Calculated properties

Si(100) (2×1) reconstructed surface with every dimer atom capped by one H, reaction Si-H* + Mo(NMe2)4 → Si-Mo(NMe2)3* + HNMe2 (Mo(NMe2)4 = tetrakis(dimethylamido)molybdenum), 1.18 nm² cell, gas at 10 Pa by transition-state theory on rev-vdW-DF2//r²SCAN+rVV10 (remark: this method missed its lab check on sticking probabilities; a higher saddle may lie on the way; an electron probably moves on adsorption) => Arrhenius activation energy for reaction from the adsorbed state (250 °C) 0.69 eV, log k (base 10, k in s⁻¹) for the surface reaction from the adsorbed state at 250 °C 6.7
the reaction acac* → CH3C(O)CHC(CH2)O* + H* on Ni/Si-terminated NiSi(111), acac: acetylacetonate by rev-vdW-DF2 => TS C···H distance (bond cleavage) 1.50 Å, TS imaginary mode frequency with a frozen slab (absolute value) 1039 1/cm, q<sub>Bader</sub>(ads) at the TS -2.67 e, E<sub>ZPE</sub>(TS) − E<sub>ZPE</sub>(IS) -0.18 eV
monoclinic ZrO<sub>2</sub>, Au<sub>Zr</sub>, in its lowest form at each charge by DFT (r2SCAN) (remark: not checked against measurements) => trap level E<sub>t</sub> − E<sub>v</sub> (+/−) 0.82 eV, pressure derivative of the (+1/-1) level position above the valence-band maximum 9 meV/GPa, shift per unit pressure of the (+1/-1) trap depth measured from the conduction band edge, E<sub>C</sub> − E<sub>T</sub> -8 meV/GPa
β-Ga2O3 (C2/m) with Tl on 8.33% of the Ga sites (3.2×10²¹ cm⁻³), periodic array of neutral dopants, site beside 6 O, at the undoped r2SCAN lattice, site symmetry m, no spin-orbit coupling by LAK on r²SCAN geometries (remark: not checked against measurements) => zone-folding-corrected conduction-band group velocity relative to the undoped band's, at the Fermi level that one electron per dopant would give 0.81, unfolded conduction-band spectral weight at the Fermi level expected for one electron per dopant 58 %, thallium admixture in the conduction band at the level reached if each dopant gave one electron 34 %, projection of the pristine host conduction band onto the atom the dopant replaces, at the Fermi energy assuming one electron per dopant 4.0 %
bare amorphous HfO2, reaction MoOCl4 → MoOCl3* + Cl*, 1.19 nm² cell by optB88-vdW//r²SCAN+rVV10 (remark: not checked against measurements; one patch of a glass that a learned potential made; other bonds change too) => reaction energy to the adsorbed products, relative to the separated reactants -3.21 eV
gaseous InH3(OMe2), name: (dimethyl ether)trihydridoindium by r²SCAN-D4//ωB97X-D3(BJ) (remark: not checked against measurements; DFT may falsely share the charge between the ion's pieces) => IP_ad (cation rearranges during geometry optimization) 8.37 eV
a-In–Ga–Zn–O with cation ratio In:Ga:Zn = 2:1:1, O atom (bonded to 1 In and 2 Ga; 3.38 Å from the defect) at an O vacancy (charge 0; the missing O was bonded to 1 In, 1 Ga and 2 Zn; nearest metals In at 1.5 Å, Ga at 1.8 Å, Zn at 1.8 Å, Zn at 2.8 Å and Ga at 3.7 Å) by DFT (r2SCAN) (remark: such values missed their lab check; a learned potential made the glass; the sign means little, as η is near 1) => C_Q (e²qQ/h) of ¹⁷O 4.93 MHz, EFG tensor asymmetry 0.93
gas-phase reaction W(NEtMe)5 → W(NHMe)(NEtMe)4 + C2H4 by PBE0-D3(BJ) => magnitude of the imaginary vibrational frequency at the first-order saddle point 1190 1/cm, C···H separation in the TS structure for the bond undergoing scission 1.618 Å, N···C separation in the TS structure for the bond undergoing scission 1.525 Å, TS N-H bond distance (bond being made) 1.180 Å
perovskite-phase CaTiO<sub>3</sub> with 1 scandium and 1 niobium co-substituted for titanium in every 8 formula units, lowest arrangement found, stress-free, space group P1, pseudocubic axes a ≤ b ≤ c by DFT (LDA) (remark: the same calculation in PBEsol on the r2SCAN+rVV10 structure missed its lab check) => electronic contribution to the permittivity along a 5.92, high-frequency dielectric constant along b 5.93, ε<sub>∞</sub> along c 5.94
zincblende GeSi, Ta<sub>Si</sub> by hybrid DFT (HSE06) => highest stable defect charge state 1 e, lowest thermodynamically stable charge state -1 e
elementary step Co(CO)<sub>2</sub>(NO)* → Co(CO)(NO)* + CO* on CoSi(100) with mixed Co/Si termination by r²SCAN+rVV10//rev-vdW-DF2 (remark: this method puts whole depositions too far uphill; the slab's lower magnetic state isn't used) => reaction energy with each species adsorbed separately -0.61 eV
gaseous GeF4(py)⁺, doublet, in loosely held pieces, cation of: tetrafluoro(pyridine)germanium by ωB97X-D3(BJ) => energy of zero-point vibrations 2.682 eV
cubic diamond (C), nearest-neighbor Vac<sub>C</sub>–N<sub>C</sub> pair, charge -2, spin 1/2, about Cs symmetry, nucleus: C with 4 C at 1.54 to 1.56 Å, 2.46 Å from the atom with the most spin, mean of 2 alike by DD-PBE0 on HSE06 geometries => carbon-13 contact hyperfine coupling 25.5 MHz, dipolar part of the ¹³C hyperfine interaction, (A∥ − A<sub>iso</sub>)/2 3.02 MHz, atomic spin population (Voronoi partitioning) 0.025 electrons
4H-SiC (P63mc) with Sb on 2.78% of the C sites (1.3×10²¹ cm⁻³), periodic array of neutral dopants, site beside 4 Si (hexagonal), at the undoped r2SCAN lattice, site symmetry 3m by DFT (r2SCAN) (remark: the same calculation in HSE06 missed its lab check; another form is close in energy, and other methods may prefer it) => relative SOC correction to m<sub>opt</sub> for the undoped host with rigid bands at the same electron concentration n 0.0 %
the gas-phase dissociative ionization e⁻ + Co(allyl)(CO)2 → Co(CO)2 + allyl⁺ + 2 e⁻ by ωB97M-V//ωB97X-D3(BJ) (remark: not checked against measurements) => thermochemical onset at 0 K 10.39 eV
bare (110)-oriented tungsten surface, ordered monolayer of the sulfonic acid C6H6O3S (R-SO3H → RSO3* + ½ H2, R = phenyl) by optB88-vdW on rev-vdW-DF2 geometries (remark: this kind of calculation missed its lab check) => most stable coverage by energy per molecule (among 3.54, 4.04 and 4.72) 4.72 molecules/nm²